Simulation summary

Within LAK, MnS2 [Pa-3] is found to have a total magnetic moment per atom of 0.3 Bohr magnetons per atom.
ZrAl2CaO6 [R32] was studied in PBE (remark: without LO-TO splitting), where its highest Γ-point phonon frequency equals 758 cm-1.
Within LDA, ordered Mg0.25Zn0.75O [C2/m] is found to have an E_form of -1.9 eV atom⁻¹.
Within PBE+U, Mn5CaSr4O15 [P2/m] is found to have a maximum site-projected spin moment of 3.200 μ_B.